Calculated properties

## LiFe2CrO4 (C2)
PBE0 results
V/N: 9 Å³/atom

## K3YCl6 (Fm-3m)
r2SCAN0 results
V/N: 34 Å³/atom

## PaPtSi (P-6m2)
DFT (PBE) results
V/N: 20 Å³/atom

## ZrSeS2 (Pnma)
DFT (r2SCAN) results
V/N: 23 Å³/atom

## Na4Ca3Pb2O9 (C2/m)
DFT (r2SCAN) results
V/N: 13 Å³/atom

## ThIrH5 (Pmc2_1)
DFT (r2SCAN) results
V/N: 10 Å³/atom

## NiSiO3 (R-3)
r2SCAN+U results
V/N: 9 Å³/atom

## Pb2Ru2O7 (P2/c)
DFT (r2SCAN) results
V/N: 17 Å³/atom

## CsRbSe (P4/nmm)
r2SCAN+rVV10 results
V/N: 45 Å³/atom

## NaCr2F6 (Pmn2_1)
DFT (r2SCAN) results
V/N: 13 Å³/atom

## HgBO2 (P21/c)
r2SCAN+rVV10 results
V/N: 14 Å³/atom

## Os3Ir (P6_3/mmc)
DFT (PBE) results
V/N: 14 Å³/atom

## NaCaLaSb2 (P21/m)
DFT (r2SCAN) results
V/N: 34 Å³/atom

## Th2OsN4 (I4/mmm)
DFT (r2SCAN) results
V/N: 15 Å³/atom

## WMoC (Pca2_1)
DFT (r2SCAN) results
V/N: 12 Å³/atom

## HfTa2V6 (Imma)
DFT (PBE) results
V/N: 16 Å³/atom